First-principles data

formula; space group; case; method; result
zircon (ZrSiO4); -; Cu atom occupying a Zr lattice site (Cu_{Zr}); r2SCAN meta-GGA; "nearest-neighbour Cu–O distance, charge state +1 1.95 Å; off-centre displacement of the Cu atom at charge +1 0.43 Å; nearest-neighbour Cu–O distance, charge state -1 2.02 Å; off-centre displacement of the Cu atom at charge -1 0.37 Å; nearest-neighbour Cu–O distance, charge state -2 2.05 Å; off-centre displacement of the Cu atom at charge -2 0.13 Å"
Aurivillius-phase SrBi2Ta2O9; Cmc21; Cu on Bi's site; r2SCAN meta-GGA; "nearest-neighbour Cu–O distance, charge state +3 1.83 Å; off-centre displacement of the Cu atom at charge +3 0.87 Å; nearest-neighbour Cu–O distance, charge state 0 1.82 Å; off-centre displacement of the Cu atom at charge 0 1.17 Å; nearest-neighbour Cu–O distance, charge state -1 1.91 Å; off-centre displacement of the Cu atom at charge -1 1.04 Å"